Computed values

NiCo4VS8 (space group #160); HSE; calculated least direct gap 0.64 eV